Computed values

Task: estimate the DFT (LDA) result for Ni3Sn (P63/mmc).
Answer: mean density of states in a window of roughly ±0.2 eV centred on EF 0.566 states/eV per atom

Q: What does hybrid DFT (HSE06) give for Au1 Ti1 Zn2 (#216) (remark: doubtful: it includes the strain energy of another functional's geometry)?
A: The E_f is -0.3 eV atom⁻¹.

Q: What does DFT-PBEsol give for L12 Ni3Fe (#221)?
A: The lowest zone-centre optic mode frequency (negative when imaginary) is 211.4 1/cm.

Task: estimate the hybrid DFT (HSE06) result for Ag1 Br3 (#166).
Answer: E_f -0.3 eV atom⁻¹

Task: estimate the MACE-MPA-0 (machine-learned potential) result for BaSrPtO3 (C2/m).
Answer: G_VRH 42.09 GPa, Young's modulus E in the Hill approximation 109.2 GPa, VRH Poisson's ratio 0.297, longitudinal sound velocity vl (polycrystalline) 4.368 km/s, aggregate shear-wave velocity VS 2.345 km/s and ΘD (elastic) 303.7 K

Task: estimate the r²SCAN+D3(BJ) result for Hf1 S2 Se4 Zr2 (#156) (ε_biax = +0.75% in the (0001) plane).
Answer: calculated band gap 0.7 eV

Q: What does optB88-vdW give for LuSe2 (C2/m)?
A: The calculated band gap is 1.3 eV.

Q: What does DFT (LDA) give for ordered Al0.25In0.75Se (#221) (same cell size and shape as AlIn3Te4) (remark: without LO-TO splitting)?
A: The highest phonon wavenumber at q = 0 (without LO–TO splitting) is 111 1/cm.

Q: What does hybrid DFT (HSE06) give for Na4SrAs2 (R-3m)?
A: The electron band mass is 0.11 mₑ.

Task: estimate the DFT (r2SCAN) result for N2 Sc1 Y1 (#59) (ε_biax = +0.75% in the (001) plane).
Answer: strain energy 1.747 meV atom⁻¹ and mean in-plane normal stress in the tension-positive convention 3.106 GPa

Task: estimate the DFT-PBEsol result for Ca2AlTaO6 (Fm-3m) (remark: doubtful).
Answer: direction-averaged hole mass mh (harmonic mean) 1.115 mₑ

Q: What does hybrid DFT (HSE06) give for ordered AlP0.25As0.5Sb0.25 (#121) (uniaxial strain ε = +3% along [100])?
A: The calculated band gap is 1.7 eV.